Simulation summary

1. GaN (wurtzite), Ca content 16.7% and Ge content 16.7% of cation sites, stress-free, one quasi-random Ga32Ca8Ge8N48 cell: hybrid DFT (HSE06) (remark: not checked against measurements) electromechanical coupling kt² 2.1 %
2. wurtzite AlN with Mg on 16.7% of the cation sites and Ta on 8.33% of the cation sites, stress-free, one quasi-random Al36Mg8Ta4N48 cell: hybrid DFT (HSE06) (remark: the same calculation in r2SCAN+rVV10 missed its lab check) electromechanical coupling kt² 11.3 %
3. Lu-doped wurtzite Al₀.₆₇Sc₀.₃₃N with Lu on 2.08% of cation sites, stress-free, one quasi-random Al31Sc16LuN48 cell: DFT (r2SCAN) (remark: the same calculation in r2SCAN+rVV10 missed its lab check) electromechanical coupling kt² 20.1 %
4. GaN (wurtzite), Zn content 8.33% and Hf content 8.33% of cation sites, stress-free, one quasi-random Ga40Zn4Hf4N48 cell: DFT (PBEsol) (remark: not checked against measurements) electromechanical coupling kt² 3.5 %